First-principles data

## pyridine adsorbed on 4H-SiC(000-1), with one H on each top C atom, coverage 1.02 × 10¹⁴ cm⁻², molecular state
r2SCAN+rVV10 results
shortest nonbonded distance from adsorbate C to surface H: 2.73 Å